Calculated properties

Formula, System, Functional, Remark, Fermi-contact hyperfine coupling a for silicon-29 [MHz], ²⁹Si anisotropic hyperfine parameter b (with A∥ = a + 2b) [MHz]
diamond cubic Si, "sulfur-carbon pair (S_Si–Cᵢ), charge +1, spin 1/2, about Cs symmetry, nucleus: Si with 4 Si at 2.34 to 2.36 Å, 3.37 Å from the atom with the most spin, mean of 2 alike", HSE06, the isotropic part lacks core polarization, -22.0, -5.46